DFT results

crystal; space group; system; method; volume [A^3/atom]
Al2MnTe4; Fmm2; -1.6% biaxial strain in the (001) plane; MACE-MPA-0 (machine-learned potential); 31.8
InGa2AlS6; R3; -; PBEsol; 18.7
ScLuB2S6; R-3; -; r2SCAN; 20.1
Ga3AlN3As; P3m1; -; PBE; 14.0
Pb7S2Se5; C2/m; -; PBEsol; 27.5
Al2ZnNiZr2; C2/m; -1% biaxial strain in the (001) plane; PBE; 16.8
ordered PbSe0.4Te0.6; C2/m; -1% biaxial strain in the (001) plane; MACE-MPA-0 (machine-learned potential); 33.0
Li5Fe2V5O12; C2; -; PBE+U; 9.5
WSnO5; Pmc2_1; +3% biaxial strain in the (100) plane; PBEsol; 17.5
ordered In0.75Al0.25Sb; Pm; -; r2SCAN; 33.7
Sn2VS2Se4; Cm; +2.25% biaxial strain in the (001) plane; PBE+D3(BJ); 22.8
Cd3In2GeO8; Cm; -1.5% biaxial strain in the (001) plane; SevenNet-0+D3(BJ) (machine-learned potential); 13.8